Computed values

bare monoclinic HfO2(001), surface Hf atom (bonded to 4 O, and to 2 Cl of the adsorbate; 0.8 Å below the adsorbate-free surface's top heavy atom) beside reacted TaCl5 (split into Cl4Ta (on Hf and O) and Cl (on Hf)), coverage 0.95 per nm² by r²SCAN on r²SCAN+rVV10 geometries (remark: the surface is metastable, as it has a lower form; other products may be lower) => Bader effective charge of hafnium in the ground state 2.54 e, final-state Bader charge of Hf, including the core-hole charge 2.65 e